Formula; Symmetry; Case; Method; Remark; Result
α-cristobalite SiO2(101) with 4.9 single silanols per nm²; -; "surface O atom (bonded to H and Si, and to Hf of the adsorbate; level with the adsorbate-free surface's top heavy atom) beside the adsorbed product of the step O-H* + HfCp(NMe2)3 → O-Hf(NMe2)3* + CpH, coverage 0.61 per nm²"; r2SCAN ΔSCF on r2SCAN+rVV10 geometries; "its lab check passed, but had no case like this; the product may have lower forms"; "O 1s core-level binding energy (CLBE, from the surface's pre-adsorption vacuum level, aligned to one measured peak) 538.97 eV; XPS chemical shift of O 1s from the substrate component 0.99 eV; initial-state O 1s chemical shift referenced to the substrate signal 0.86 eV; O 1s XPS shift due to final-state effects, measured from the substrate's own peak 0.13 eV"
amorphous In-Ga-Zn oxide (In:Ga:Zn = 3:1:1); -; "Ga atom (bonded to 4 O; 3.34 Å from the defect) at an O vacancy (charge 0; the missing O was bonded to 2 In and 2 Zn; nearest metals In at 1.7 Å, Zn at 2.1 Å, In at 2.2 Å, Zn at 2.6 Å and Ga at 3.2 Å)"; LAK on r2SCAN geometries; "such values missed their lab check; a learned potential made the glass; the sign means little, as η is near 1"; ⁷¹Ga quadrupole coupling C_Q (eQV_zz/h) -15.7 MHz
gaseous SeMe2; -; -; PBE0-D3(BJ); -; "molecular dipole 1.46 D; ε_HOMO -6.00 eV; calculated E_gap (HOMO-LUMO) 5.81 eV; ZPVE 195.4 kJ/mol; S°(298 K) 299 J/(mol K); harmonic frequency of the strongest IR band 3063 cm⁻¹"
single yttrium adatom on a suspended hexagonal SiO2 bilayer without defects; -; -; r2SCAN+rVV10; "not checked against measurements; the path didn't fully converge; a trap on the path costs more to leave"; through-sheet diffusion barrier from where the atom lands 1.34 eV
monoclinic hafnium dioxide; P2_1/c; interstitial Ti; DD-RSH-CAM; "a lower state may be missing; this method missed its lab check on levels"; PL FWHM (300 K, electron capture, initial charge +4) 0.80 eV
Si–C scission (cluster: SiF3-CH3, model for: low-k OSG, etchant: aq. OH⁻); -; 6 further explicit waters, etchant at 1 mol/L, an alternative to the lowest path found, associative path; PBE0-D3(BJ)/SMD//B3LYP-D4; this method missed its lab check; maximum Gibbs energy rise from the reactants or any minimum to a later transition state at 25 °C 139.8 kJ/mol
amorphous Si3N4 with 4.3 NH2 and 4.3 NH per nm²; -; "reaction [C5H7O2]* + Ru(chd)(CO)3 → [C5H7O2]Ru(chd)(CO)2* + CO (Ru(chd)(CO)3 = tricarbonyl(1,3-cyclohexadiene)ruthenium) at a full inhibitor layer of acetylacetone (enol) (bound by Hacac + NH2* → C5H7O2* + NH3; 3.4 per nm²), 1.16 nm² cell, gas at 10 Pa"; transition-state theory on rev-vdW-DF2//r2SCAN+rVV10; "not checked against measurements; its edge-sharing tetrahedra may be unusually reactive; one patch of a glass that a learned potential made; the slab has a lower form; with estimated vibrations"; "Arrhenius-form activation energy for release of the gaseous product from the surface at 250 °C 0.13 eV; log10(k_des/s⁻¹) of the gaseous product at 250 °C 12.7"
InGaZnO4 (R3m) containing 1.4×10²¹ cm⁻³ of Nb_In defects (11.1% of In sites); -; crystal with Ga and Zn in separate layers, periodic array of neutral dopants, at the undoped r2SCAN lattice, site symmetry m, no spin-orbit coupling; r2SCAN meta-GGA; "the same calculation in HSE06 missed its lab check; another form is close in energy, and other methods may prefer it"; "absorption-edge blueshift of the pristine host in the rigid-band approximation (RBA) at equivalent electron doping 1.350 eV; electron effective mass from the plasma frequency (undoped host, rigid bands, same n) 0.467 m_e; bare plasma energy for the same number of electrons in the rigid bands of the undoped host 2.01 eV"